DFT results

LiBi3SiO7 (P63, no. 173); DFT-HSE06; total magnetic moment per atom: 0.00 μB/atom
Mg10Cu9Si2 (Fmm2, no. 42); DFT-r2SCAN; total magnetic moment per atom: 0.00 μB/atom
Al2S3 (R32, no. 155); vdW-DF3-opt2; total magnetic moment per atom: 0.00 μB/atom
Zn8(NH2)3(OH)2F11 (Pm, no. 6); DFT-HSE06; total magnetic moment per atom: 0.00 μB/atom
YThBeAl2Si3 (P3m1, no. 156); DFT (LDA); total magnetic moment per atom: 0.00 μB/atom
FeSiP6 (C2/m, no. 12); DFT-r2SCAN; total magnetic moment per atom: 0.00 μB/atom
Be2GeSi5As4 (Cm, no. 8); DFT-r2SCAN; total magnetic moment per atom: 0.00 μB/atom
FeCoB8 (Fdd2, no. 43); DFT-r2SCAN; total magnetic moment per atom: 0.15 μB/atom
Rb7Ce3EuGdS12 (P2, no. 3); r2SCAN+rVV10 (remark: the magnetic order is undecided); total magnetic moment per atom: 0.58 μB/atom
KNaBiCu4O8 (Pc, no. 7); DFT-r2SCAN (remark: the magnetic order is undecided); total magnetic moment per atom: 0.07 μB/atom
Ac2Ti2O7 (Cmc21, no. 36); DFT-r2SCAN; total magnetic moment per atom: 0.00 μB/atom
TlBa2TaNb2O10 (Pmma, no. 51); DFT-r2SCAN; total magnetic moment per atom: 0.00 μB/atom
BeCN2 (I4122, no. 98); DFT-r2SCAN; total magnetic moment per atom: 0.00 μB/atom
RbTaTeO6 (P-31c, no. 163); DFT-r2SCAN; total magnetic moment per atom: 0.00 μB/atom
CsCuHfTe3 (Cmcm, no. 63); r2SCAN+rVV10; total magnetic moment per atom: 0.00 μB/atom
IrSiTe (C2/c, no. 15); r2SCAN+rVV10; total magnetic moment per atom: 0.00 μB/atom
IrAlSi (Amm2, no. 38); DFT-r2SCAN; total magnetic moment per atom: 0.00 μB/atom
PrNiSn3 (Cmmm, no. 65); DFT-r2SCAN (remark: 4f moments left out); total magnetic moment per atom: 0.00 μB/atom
YBiS3 (Pnma, no. 62); r2SCAN+rVV10; total magnetic moment per atom: 0.00 μB/atom
CeBi8Fe7(BO3)16 (P-1); r2SCAN+U (remark: the magnetic order is undecided); total magnetic moment per atom: 0.06 μB/atom
Ag7S4 (P21, no. 4); DFT-r2SCAN; total magnetic moment per atom: 0.00 μB/atom
Ti19Ge4N16 (R-3m, no. 166); DFT-PBEsol; total magnetic moment per atom: 0.00 μB/atom
CuPt-type InGaAs2; DFT-r2SCAN; total magnetic moment per atom: 0.00 μB/atom
GaBS2 (P63mc, no. 186); r2SCAN+rVV10; total magnetic moment per atom: 0.00 μB/atom